{"compound": "monoclinic ZrO₂", "system": "Zr-site Mg complexed with Zr-site Nb, charge -2, spin 1/2, about C1 symmetry, nucleus: Nb with 7 O at 1.99 to 2.28 Å, part of the defect and with the most spin", "method": "PBEsol on HSE06 geometries", "remark": "transition-metal guests' couplings missed their lab check; the orbital term is left out, and may be large", "anisotropic hyperfine constant b of ⁹³Nb (A∥ = a + 2b) [MHz]": 84.5}
{"compound": "(111) surface of TiN with a full NH overlayer where the next nitrogen layer would lie", "system": "Cl atom (bonded to Al; accepting 2 H bonds from N; one of 3 alike) of intact adsorbed AlCl3, adsorbed at an areal density of 1.08/nm²", "method": "PBEsol ΔSCF on r2SCAN+rVV10 geometries", "remark": "not checked against measurements; an idealized termination; a bond of the surface opens", "ΔBE(Cl 2p3/2) vs. Cl bonded to Al in AlCl₃(g) (adsorbate-free surface work function Φ added) [eV]": -4.74}
{"compound": "chd* → cyclo[CH₂CHCHCHCHCH]* + H* over ruthenium (0001) precovered with 2.9 CH₂CHCH₂ adsorbates per nm²", "system": "1.02 nm² cell, chd: 1,3-cyclohexadiene", "method": "RPBE//rev-vdW-DF2", "transition-state energy relative to that on the clean surface, both referenced to the gas phase [eV]": 1.63}
{"compound": "InGaZnO₄ (amorphous, low density, 5.53 g/cm³)", "system": "Zn atom (bonded to 5 O; 2.41 Å from the defect) at interstitial H (charge +1; as a hydroxyl; nearest metals Zn at 2.4 Å, Ga at 2.7 Å, Zn at 2.8 Å, Ga at 2.8 Å and Zn at 2.9 Å)", "method": "r2SCAN", "remark": "such values missed their lab check; a learned potential made the glass", "nuclear quadrupole coupling constant C_Q of ⁶⁷Zn [MHz]": -25.2, "electric field gradient asymmetry parameter": 0.40}
{"compound": "Rh_2/CH₃–Si(111) (one CH₃ on each top-layer Si atom)", "system": "minimum-energy configuration found, non-reacted with the surface", "method": "HSE06+D3(BJ)//r2SCAN+rVV10", "remark": "the same calculation in r2SCAN+rVV10 missed its lab check; may include a change of the surface itself; an atom lies within the surface; the lowest form lies wholly beneath the top layer", "Eb/n relative to isolated adatoms (positive = attractive) [eV]": 0.47, "adatom detachment energy (one atom, final state an isolated adatom) [eV]": 0.94, "E_bind per atom, free-atom reference (positive = stable) [eV]": 4.71}
{"compound": "Sb on Ti's site in amorphous Ru50Ti50", "system": "mean over sites", "method": "r2SCAN", "remark": "not checked against measurements; a learned potential made the glass; only 1 site gave a value; sites were chosen for an easy hop of the host's atom", "vacancy binding energy, Eb, with a neighbouring Ti vacancy (positive if attractive) [eV]": 0.39, "migration barrier into a neighboring Ti vacancy [eV]": 0.80}
{"compound": "hafnon (HfSiO₄)", "system": "Au interstitial, growth conditions chosen to minimise the dopant's formation energy, Au chemical potential 0 eV referenced to the element", "method": "r2SCAN with HSE06 band edges", "remark": "a lower state may be missing; not checked against measurements", "energy of formation for net charge +2 with the electron chemical potential at the VBM [eV]": 1.85, "energy of formation for net charge +1 with the electron chemical potential at the VBM [eV]": 3.54, "energy of formation for net charge 0 with the electron chemical potential at the VBM [eV]": 8.24, "energy of formation for net charge -1 with the electron chemical potential at the VBM [eV]": 12.26, "defect formation energy E^f for a mid-gap Fermi level [eV]": 7.16}
{"compound": "amorphous ternary oxide containing indium and gallium in a mole ratio of 1 to 2", "system": "Ga atom (neighbours O at 1.86, 1.88, 1.89 and 1.89 Å; H at 2.06 Å; nearest metal Ga at 3.13 Å; 2.06 Å from the defect) at an O vacancy with one H 3.7 Å away (charge 0; as H on metal; the missing O was bonded to 3 Ga; the metals nearest to the vacant site are Ga at 1.8 Å, Ga at 1.9 Å, In at 2.7 Å, Ga at 2.9 Å and Ga at 3.8 Å)", "method": "r2SCAN", "remark": "a learned potential made the glass; this form is never the stable one in HSE06", "site-projected s spin magnetisation (PAW sphere) [electrons]": 0.009, "l = 1 projected spin population in the atom's PAW augmentation sphere [electrons]": 0.009, "d-projected spin population within the atomic PAW sphere [electrons]": 0.001}
{"compound": "zinc-blende GaP", "space_group": "F-43m", "system": "Cr on Ga's site, charge -2, spin 5/2, about Td symmetry, nucleus: P with 4 Ga at 2.35 to 2.37 Å, 5.97 Å from the atom with the most spin, mean of 12 alike", "method": "r2SCAN on HSE06 geometries", "remark": "the isotropic part lacks core polarization", "isotropic hfcc a(³¹P) [MHz]": 13.2, "³¹P dipolar HFC A_dip (A∥ = A_iso + 2A_dip) [MHz]": 0.77}
{"compound": "a-Si:H (10% H, H₁₂Si₁₀₈ cell)", "system": "reaction Si-H + H2S → Si-SH + H2 of one molecule with one Si-H bond, one 1.5 Å bond taken as representative, with the attacked Si bonded to 1 H and 3 Si and the leaving H bonded to 1 Si", "method": "PBE0-D3(BJ) on r2SCAN+rVV10 geometries", "remark": "a learned potential made the glass", "theoretical band gap at Γ of the host cell before the molecule is added [eV]": 2.23, "theoretical Γ-point band gap of the supercell in the pre-reaction complex [eV]": 2.15, "theoretical zone-center band gap of the transition-state supercell [eV]": 2.21, "theoretical Γ-point band gap of the product supercell [eV]": 2.22}
{"compound": "P-4m2 Si₃Ge with 3.8×10²⁰ Te atoms/cm³ occupying 3.12% of the Ge positions", "system": "neutral dopants arranged periodically in an ordered alloy, fixed undoped r2SCAN cell, without spin-orbit interaction", "method": "r2SCAN", "remark": "the same calculation in HSE06 missed its lab check; the mass is rough, as the band is strongly mixed; the sampled k-points may miss some valleys", "electron effective mass from the plasma frequency [m_0]": 0.459, "bare plasma frequency ωp [eV]": 1.50}
{"compound": "heavily antimony-doped GaN (P63mc, 6.25% of the nitrogen replaced, 2.7×10²¹ dopant atoms/cm³)", "system": "periodically doped with neutral impurities, r2SCAN cell parameters from before doping, excluding SOC", "method": "r2SCAN", "remark": "not checked against measurements; the valence band edge is ill-defined", "theoretical mean energy of the third-lowest impurity band in the gap (above the valence band edge) [eV]": 1.49, "theoretical bottom of the third-lowest impurity band in the gap (above the valence band edge) [eV]": 0.67, "theoretical top of the third-lowest impurity band in the gap (above the valence band edge) [eV]": 2.13, "filling of the third-lowest impurity band in the gap [%]": 100, "share on Sb of the third-lowest impurity band in the gap [%]": 42, "share on Sb's neighbors of the third-lowest impurity band in the gap [%]": 23}
{"compound": "clean Cu(110)", "system": "surface Cu atom (bonded to 7 Cu, and to C of the adsorbate; 0.1 Å above the adsorbate-free surface's top heavy atom) beside the adsorbed product of the step AlMe3 → AlMe2* + Me*, adsorbed at an areal density of 0.93/nm²", "method": "r2SCAN ΔSCF on r2SCAN+rVV10 geometries", "remark": "its lab check passed, but had no case like this; the product may have lower forms", "Cu 2p3/2 core-level binding energy (CLBE, Fermi-level reference, aligned to one measured peak) [eV]": 932.52, "Cu 2p3/2 binding energy shift relative to the substrate peak [eV]": -0.28, "initial-state contribution to the Cu 2p3/2 core-level shift relative to the substrate peak [eV]": -0.39, "final-state contribution to the Cu 2p3/2 core-level shift relative to the substrate peak [eV]": 0.11}
{"compound": "amorphous ternary oxide containing gallium and zinc in a mole ratio of 1 to 1", "system": "Ga atom (bonded to 5 O at 1.88 to 2.18 Å), defect-free quenched configuration #6", "method": "r2SCAN", "remark": "such values missed their lab check; a learned potential made the glass", "⁷¹Ga quadrupole coupling C_Q (eQV_zz/h) [MHz]": -16.7, "electric field gradient asymmetry parameter": 0.75}
{"compound": "clean (1̄11)-oriented monoclinic HfO₂ surface", "system": "C atom (bonded to 2 O and C, and to O of the surface) of intact adsorbed CF3COOH, adsorbed at an areal density of 0.76/nm²", "method": "PBEsol ΔSCF on r2SCAN+rVV10 geometries", "remark": "its lab check passed, but had no case like this; at best metastable, as a reacted form is lower; a bond of the surface opens", "binding energy Eb of the carbon 1s level with respect to the vacuum level of the surface without adsorbates (calibrated to one measured line) [eV]": 294.69}
{"compound": "Ruddlesden-Popper Sr₄Ti₃O₁₀ supercell (2 f.u.) in which Ca replaces 2 of the Sr atoms", "system": "lowest arrangement found, stress-free, space group Pc", "method": "HSE06 on r2SCAN+rVV10 geometries", "remark": "not checked against measurements; the Ruddlesden-Popper cell can't hold tilts that may lower it", "theoretical electronic band gap [eV]": 3.44}
{"compound": "ZB GaAs", "system": "Ga-site Ir, spin state with total moment 2 μB for defect charge 0 and 3 μB for defect charge -1", "method": "HSE06 + one-dimensional multiphonon theory", "remark": "the spin is unsure; other routes probably dominate; such values missed their lab check badly, and real capture can be far faster", "direct multiphonon-emission cross section for conduction-band electron capture at 300 K, q = 0 [cm²]": 5.9e-19, "direct multiphonon-emission cross section for conduction-band electron capture at 150 K, q = 0 [cm²]": 1.3e-20, "direct multiphonon-emission cross section for conduction-band electron capture at 450 K, q = 0 [cm²]": 4e-18, "electron trapping coefficient at 300 K via direct multiphonon emission, trap charge state 0 prior to capture [cm³/s]": 2.8e-11, "activation energy of the electron capture cross-section near 300 K, charge state 0 [eV]": 0.14}
{"compound": "TaC", "space_group": "Fm-3m", "system": "In on C's site", "method": "r2SCAN", "remark": "not checked against measurements", "defect formation energy of dissolved In, carbon chemical potential from diamond, In from its bulk [eV]": 8.62}
{"compound": "single S atom adsorbed on monolayer WS₂", "method": "r2SCAN+rVV10", "remark": "not checked against measurements", "Ead, free-atom reference (negative for exothermic adsorption) [eV]": -1.864}
{"compound": "breakdown of CHCCHC* into CCHC* and CH* on an Ir(111) surface carrying a preadsorbed O layer of 5.8 atoms per nm²", "system": "supercell area of 1.03 nm²", "method": "RPBE//rev-vdW-DF2", "remark": "the barrier may be too high, as the path starts above the reactants' lowest state; the layer rearranges into a higher form than its reference, and a lower one may exist", "intrinsic activation energy of the surface step, from the adsorbed reactant [eV]": 1.68, "reverse Ea relative to isolated adsorbed products [eV]": 1.56}
{"compound": "hydroxylated hexagonal La₂O₃(0001) (10.0 OH/nm²)", "system": "surface O atom (bonded to H and 2 La; accepting an H bond from O; 0.2 Å above the adsorbate-free surface's top heavy atom) beside intact adsorbed HCOOH, adsorbed at an areal density of 0.83/nm²", "method": "HSE06 ΔSCF on r2SCAN+rVV10 geometries", "remark": "its lab check passed, but had no case like this; one of several forms of this termination; the surface is metastable, as it has a lower form; the substrate's O line converged slowly; at best metastable, as a reacted form is lower; a bond of the surface opens; a little less sure, as it converged slowly", "O 1s binding energy shift relative to the substrate peak [eV]": 2.52}
{"compound": "HF/α-Al₂O₃(11̄02) adsorption system (0.8 molecules nm⁻², initially clean surface)", "system": "1.22 nm² supercell", "method": "HSE06//r2SCAN+rVV10", "valence-band maximum (VBM) of the upper half-slab on the absolute vacuum scale [eV]": -7.59, "lowest empty level of the top half of the slab, measured from vacuum [eV]": -1.69}
{"compound": "gas-phase abstraction Si(CH3)3(N(CH3)2) + NH2 → Si(CH2)(CH3)2(N(CH3)2) + NH3", "method": "PBE0-D3(BJ)//ωB97X-D3(BJ)", "remark": "the same calculation in ωB97M-V missed its lab check on activation energies", "activation enthalpy at 298 K relative to the separated reactants on the doublet surface [kJ mol⁻¹]": 14.0}
{"compound": "WC", "space_group": "P-6m2", "system": "free-standing 0.71 nm thick (0001) film, 5 atomic layers, both faces W-terminated, with 6.8 Cl atoms/nm² adsorbed in an ordered layer on the top face", "method": "PBEsol on rescaled r2SCAN geometries", "remark": "not checked against measurements; the adsorbed atoms are so close that they probably repel and overlap", "E_ads per Cl atom (vs. ½ Cl₂, negative = exothermic, ZPE excluded) [eV]": -2.63}